Computed values

PBE0 gives K8Li8Pb7GeF48 (P312) a net magnetic moment μ of 0.00 μ_B/atom.

r²SCAN+rVV10 predicts that Sc4In2N (I4/mmm) has a net magnetic moment μ of 0.00 μ_B/atom.